Computed values

## Ni<sub>5</sub>AlP in P4/mmm, #123
LDA results
formation energy from the elements: -0.60 eV atom⁻¹

## ordered SrZr<sub>0.5</sub>Ti<sub>0.5</sub>N<sub>2</sub> in P4/nmm, #129
r2SCAN results
cohesive energy: 5.71 eV atom⁻¹

## Sc<sub>2</sub>PtGe<sub>6</sub> in Cmmm, #65, (010) slab
r2SCAN results
surface energy γ: 1.16 J m-2

## In<sub>2</sub>Ga<sub>4</sub>SeS<sub>5</sub> in Cc, #9, (010) slab
r²SCAN+rVV10 results
surface energy γ: 0.83 J m-2